Computed values

r2SCAN+SOC predicts that C1 Cd1 Ti2 (R3m) has a formation energy of -0.65 eV per atom.
r2SCAN+rVV10 predicts that B1 La1 N1 Pt1 (P4/nmm) has a formation energy of -1.28 eV per atom.
HSE06 gives Cu3 S3 Se1 V1 (R3m) a formation energy of -0.70 eV per atom.
LDA gives As1 K1 Sn1 (R3m) a formation energy of -0.41 eV per atom.
LDA predicts that CdInSbSe (R3m) (remark: doubtful: it includes the strain energy of another functional's geometry) has a formation energy of -0.27 eV per atom.
optB86b-vdW predicts that Ag2 Be1 Se2 Sn1 Te2 (C2) (remark: doubtful: it includes the strain energy of another functional's geometry) has a formation energy of -0.23 eV per atom.
PBEsol predicts that Au3 Rb1 S2 (P3̄m1) has a formation energy of -0.41 eV per atom.
GAM predicts that Cu1 Ir1 La1 (P6̄m2) (remark: doubtful: it relaxed to a cell whose proportions differ from the given one's by over 8%) has a formation energy of -0.08 eV per atom.
HSE06 gives Al1 Nb1 O4 (Pnc2) a formation energy of -2.89 eV per atom.
rVV10 predicts that Mg2 Pb1 Sc1 (P4/mmm) has a formation energy of -0.22 eV per atom.
PET-OMAD-S (machine-learned potential) predicts that famatinite-type In₃GaAs₄ has a formation energy of -0.22 eV per atom.
AM05 gives Ge2 Si3 (R3m) (remark: doubtful: it includes the strain energy of another functional's geometry) a formation energy of 0.01 eV per atom.
r2SCAN predicts that NaTlS (P3m1) has a formation energy of -0.82 eV per atom.
HSE06 predicts that Cu1 In5 Y1 (P4/mmm) has a formation energy of -0.29 eV per atom.
vdW-DF-cx gives Mo1 N1 Nb1 (P31m) (remark: doubtful: it includes the strain energy of another functional's geometry) a formation energy of -0.87 eV per atom.
rVV10 predicts that Al1 P1 S1 Si1 (P3m1) has a formation energy of -0.58 eV per atom.
PBEsol gives Ta3NbPt4 (Fmm2) a formation energy of -0.66 eV per atom.
PBEsol predicts that As3 Ga1 In5 P3 (P3m1) has a formation energy of -0.21 eV per atom.
r2SCAN gives As1 Ca1 I1 Sr1 (R3m) a formation energy of -1.73 eV per atom.
PET-MAD-S 1.6 (machine-learned potential) predicts that Sc4InB2S (P-6m2) has a formation energy of -0.78 eV per atom.
r2SCAN+SOC predicts that Ti3Rh5 (P4/mmm) (remark: doubtful: it includes the strain energy of another functional's geometry) has a formation energy of -0.69 eV per atom.
r2SCAN+rVV10 gives Cu1 Ni1 (Pmma) a formation energy of 0.09 eV per atom.
PET-OMat-S+D3(BJ) (machine-learned potential) gives Ba1 Ca1 Cl1 P1 (R3m) a formation energy of -1.78 eV per atom.
r2SCAN predicts that C6 Ge5 W1 (C222) has a formation energy of 0.53 eV per atom.
PBEsol predicts that Al1 Co2 Ta1 (P4/mmm) has a formation energy of -0.41 eV per atom.
HSE06 gives MgTaZn2 (Fm-3m) a formation energy of 0.28 eV per atom.
WC predicts that In2GaAlSb4 (I-4) (remark: doubtful: it includes the strain energy of another functional's geometry) has a formation energy of -0.11 eV per atom.
PET-OMat-S (machine-learned potential) gives Co2 Ge1 Si1 Ta8 (P422) a formation energy of -0.34 eV per atom.
PET-OMAD-S (machine-learned potential) predicts that chalcopyrite MgSiAs₂ has a formation energy of -0.28 eV per atom.
rVV10 gives Bi4 Br2 Cl1 I1 Se4 (Cm) a formation energy of -0.67 eV per atom.
HSE06 gives Hg4MgZnSeTe5 (Cm) a formation energy of -0.48 eV per atom.
HSE06 gives As1 B2 In2 P3 (P4̄m2) a formation energy of 0.03 eV per atom.